Within r2SCAN meta-GGA, As for Si in plane 5 (site 1, with 1 Ge and 3 Si as neighbours) at a contact of amorphous Ti0.50(Si,Ge)0.50 on Si0.5Ge0.5, sample 4 is found to have a dopant-induced volume change of 5.77 Å³, an energy retained once the dopant has been removed of 0.00077 eV and an absolute residual ΔV after dopant removal of 1.6 Å³.

Se substituting for Si at site 15 (5 Ti and 2 Ge neighbors) in the film of an amorphous Ti0.50(Si,Ge)0.50 contact to Si0.5Ge0.5 (wide sample 9) was studied in r2SCAN meta-GGA (remark: the film changed), where its dopant-induced volume change equals 4.78 Å³, its energy retained once the dopant has been removed equals -0.18 eV and its absolute residual ΔV after dopant removal equals 8.5 Å³.

Sb for Si in plane 4 (site 1, with 1 Ge and 3 Si as neighbours) at a contact of amorphous Ti0.50(Si,Ge)0.50 on Si0.5Ge0.5, wide sample 6 was studied in r2SCAN meta-GGA, where its dopant-induced volume change equals 10.9 Å³, its energy retained once the dopant has been removed equals 0.0014 eV and its absolute residual ΔV after dopant removal equals 0.36 Å³.

P for Ge in plane 2 (site 1, with 2 Ge and 2 Si as neighbours) at a contact of amorphous Ti0.50(Si,Ge)0.50 on Si0.5Ge0.5, sample 2 was studied in r2SCAN meta-GGA, where its dopant-induced volume change equals -1.24 Å³, its energy retained once the dopant has been removed equals 0.00013 eV and its absolute residual ΔV after dopant removal equals 0.038 Å³.

B for Si in plane 4 (site 8, with 4 Si as neighbours) at a contact of amorphous Ti0.50Si0.50 on Si, wide sample 7 was studied in r2SCAN meta-GGA, where its dopant-induced volume change equals -12.4 Å³, its energy retained once the dopant has been removed equals 0.0012 eV and its absolute residual ΔV after dopant removal equals 0.32 Å³.

sample 14 of silicon contacted by amorphous Ti0.50Si0.50 with the Si atom at site 2 of plane 2 (adjacent to 2 Ti and 3 Si) replaced by Se was studied in r2SCAN meta-GGA, where its dopant-induced volume change equals 14.4 Å³, its energy retained once the dopant has been removed equals 0.65 eV and its absolute residual ΔV after dopant removal equals 17 Å³.

Within r2SCAN meta-GGA, S for Si in the film (site 2, with 5 Ti and 1 Si as neighbours) at a contact of amorphous Ti0.50Si0.50 on Si, wide sample 8 is found to have a dopant-induced volume change of 2.03 Å³, an energy retained once the dopant has been removed of 0.00060 eV and an absolute residual ΔV after dopant removal of 0.051 Å³.

Within r2SCAN meta-GGA, the antimony dopant replacing silicon at film site 9, next to 6 Mo and 2 Si atoms, in sample 2 of an amorphous Mo0.33Si0.67 contact to silicon is found to have a dopant-induced volume change of 8.08 Å³, an energy retained once the dopant has been removed of 0.023 eV and an absolute residual ΔV after dopant removal of 0.79 Å³.

sample 11 of silicon contacted by amorphous Ti0.50Si0.50 with the Si atom at site 1 of plane 1 (adjacent to 3 Ti and 3 Si) replaced by As was studied in r2SCAN meta-GGA, where its dopant-induced volume change equals 0.168 Å³, its energy retained once the dopant has been removed equals 0.00023 eV and its absolute residual ΔV after dopant removal equals 0.0040 Å³.

Within r2SCAN meta-GGA, Ga for Si in the film (site 5, with 5 Ti and 3 Si as neighbours) at a contact of amorphous Ti0.50Si0.50 on Si, sample 1 is found to have a dopant-induced volume change of 1.35 Å³, an energy retained once the dopant has been removed of 0.00034 eV and an absolute residual ΔV after dopant removal of 0.075 Å³.

Ga_Si at the a-Ti0.50(Si,Ge)0.50/Si0.5Ge0.5 contact (sample 3, plane 2, site 2, neighbours: 2 Ge, 2 Si) was studied in r2SCAN meta-GGA, where its dopant-induced volume change equals -4.84 Å³, its energy retained once the dopant has been removed equals 0.0025 eV and its absolute residual ΔV after dopant removal equals 0.79 Å³.

Within r2SCAN meta-GGA, Al for Si in plane 5 (site 1, with 1 Ge and 3 Si as neighbours) at a contact of amorphous Ti0.33(Si,Ge)0.67 on Si0.5Ge0.5, sample 4 is found to have a dopant-induced volume change of 3.31 Å³, an energy retained once the dopant has been removed of 0.00037 eV and an absolute residual ΔV after dopant removal of 0.17 Å³.

Within r2SCAN meta-GGA, Sb for Si in plane 4 (site 1, with 4 Si as neighbours) at a contact of amorphous Ti0.50Si0.50 on Si, sample 11 is found to have a dopant-induced volume change of 8.86 Å³, an energy retained once the dopant has been removed of 0.00071 eV and an absolute residual ΔV after dopant removal of 0.20 Å³.

a-Ti0.33Si0.67/Si (contact sample 4, dopant: P_Si, plane 3, site 1, NN: 4 Si) was studied in r2SCAN meta-GGA, where its dopant-induced volume change equals -3.43 Å³, its energy retained once the dopant has been removed equals 5e-05 eV and its absolute residual ΔV after dopant removal equals 0.24 Å³.

Within r2SCAN meta-GGA, the aluminum dopant replacing silicon at site 3 of atomic plane 5 (coordinated by 4 Si) at the interface between silicon and amorphous Ti0.50Si0.50, wide sample 3 is found to have a dopant-induced volume change of 3.29 Å³, an energy retained once the dopant has been removed of 0.00017 eV and an absolute residual ΔV after dopant removal of 0.28 Å³.

sample 10 of silicon contacted by amorphous Ti0.50Si0.50 with the Si atom at site 1 of plane 1 (adjacent to 1 Ti and 4 Si) replaced by In was studied in r2SCAN meta-GGA, where its dopant-induced volume change equals 8.88 Å³, its energy retained once the dopant has been removed equals 0.00054 eV and its absolute residual ΔV after dopant removal equals 0.040 Å³.